Calculated properties

Crystal  Space group  Case  Functional  Average volume per atom [Å³ per atom]
Ag3Cu3Pt2  R-3m, #166  superlattice with a 1 + 1 repeat  EAM (force field)  14.4
Co2MoNb2Ti2W  P4mm, #99  superlattice with a 1 + 1 repeat  r²SCAN  15.0
Cr3N  P6_322, #182  -  MACE-MPA-0 (machine-learned potential)  10.1
HfPd  P4/nmm, #129  -  GGA-PBEsol  17.7